Calculated properties

When an O₂Si≡Si• centre near the SiO2/Si(111) interface (1.4 Å into the amorphous SiO2 from interface 1, total charge 0, reaction: Si• + NH3 → Si-NH2 + H) is calculated with HISS (remark: one path at one site in one model; the bonds that change differ from those named; the released atom ends up bonded, not free; only one step of a longer route, starting from an intermediate; not checked against measurements), the apparent activation energy relative to the separated neutral dangling bond and gas-phase NH3 is -0.25 eV.